unsupported (011) nanosheet comprising 8 cationic layers of orthorhombic Pca21-HfO$_{2}$, polar c axis, 1 NH substituting for O per face in a 37 Å² surface cell by r2SCAN+rVV10 (remark: not checked against measurements; it may have no barrier to the lower form; only metastable) => mean bond length of NH bound to 3 cations (at the polarization's positive face) 2.28 Å, mean Bader charge of NH bound to 3 cations (at the polarization's positive face) -1.24 e, mean bond length of O bound to 2 cations (at the polarization's positive face) 2.00 Å, mean Bader charge of O bound to 2 cations (at the polarization's positive face) -1.29 e, mean bond length of O bound to 3 cations (at the polarization's positive face) 2.11 Å, mean Bader charge of O bound to 3 cations (at the polarization's positive face) -1.30 e
free-standing α-Al$_{2}$O$_{3}$(0001) thin film (corundum, R$\bar{3}$c, 8 cation layers), orientation given for a 4.8 × 4.8 × 13.0 Å bulk cell, each surface with 1 NH in place of 1 O per 20 Å² by r2SCAN+rVV10 (remark: not checked against measurements) => mean bond length of NH bound to 3 cations (at the surface) 1.85 Å, mean Bader charge of NH bound to 3 cations (at the surface) -1.57 e, mean bond length of O bound to 3 cations (at the surface) 1.78 Å, mean Bader charge of O bound to 3 cations (at the surface) -1.66 e
a free-standing (011) film of 8 cation layers cut from monoclinic (P21/c) ZrO2, with 3 × (O replaced by NH) on each face per 38 Å² cell by r2SCAN+rVV10 (remark: not checked against measurements) => mean bond length of NH bound to 3 cations (at the surface) 2.30 Å, mean Bader charge of NH bound to 3 cations (at the surface) -1.25 e, mean bond length of NH2 bound to 2 cations (at the surface) 2.33 Å, mean Bader charge of NH2 bound to 2 cations (at the surface) -0.63 e, mean bond length of O bound to 3 cations (at the surface) 2.13 Å, mean Bader charge of O bound to 3 cations (at the surface) -1.34 e
freestanding Hf$_{0.5}$Zr$_{0.5}$O$_{2}$ membrane with (101) faces and 5 cation layers, derived from the tetragonal P42/nmc polymorph, 2 NH-for-O substitution(s) per 45 Å² surface cell on each side, layer-by-layer Hf/Zr ordering, indices of the 3.6 × 3.6 × 5.2 Å bulk cell by r2SCAN+rVV10 (remark: not checked against measurements; sensitive to the arrangement of H) => mean bond length of NH bound to 3 cations (at the face with the higher vacuum level) 2.33 Å, mean Bader charge of NH bound to 3 cations (at the face with the higher vacuum level) -1.24 e, mean bond length of O bound to 3 cations (at the face with the higher vacuum level) 2.20 Å, mean Bader charge of O bound to 3 cations (at the face with the higher vacuum level) -1.35 e, mean bond length of O bound to 4 cations (at the face with the higher vacuum level) 2.21 Å, mean Bader charge of O bound to 4 cations (at the face with the higher vacuum level) -1.34 e
6-cation-layer free-standing (0001) slab of hexagonal wurtzite AlN (P63mc), 2×2 in-plane supercell, A = 33 Å², 4 OH⁻ added to the positive termination and an equal number of H⁺ to the negative one by r2SCAN+rVV10 (remark: not checked against measurements) => mean bond length of NH bound to 3 cations (at the polarization's positive face) 1.96 Å, mean Bader charge of NH bound to 3 cations (at the polarization's positive face) -1.48 e, mean bond length of O bound to 4 cations (at the polarization's positive face) 2.04 Å, mean Bader charge of O bound to 4 cations (at the polarization's positive face) -1.68 e